DFT results

We ran HSE06 on Mg2HfO4 (P4122, #91) and found that its calculated min. direct gap is 6.62 eV.

When the (101) face of BeSiB2 (I41/amd, #141) is calculated with r²SCAN, the surface energy σ is 1.6 J/m².